hybrid DFT (HSE06) run on 4H-SiC in P63mc, Ni on Si's site, in its lowest form at each charge (remark: not checked against measurements) finished: relaxation volume (charge -2, Fermi level at the valence band top) = 4.9 Å³, relaxation volume (charge -2, Fermi level at the conduction band bottom) = 4.2 Å³, slope of the formation energy with tensile biaxial strain in the (001) plane (charge -2, Fermi level at the valence band top) = -30 meV/%, slope of the formation energy with tensile strain under uniaxial stress along [100] (charge -2, Fermi level at the valence band top) = -12 meV/%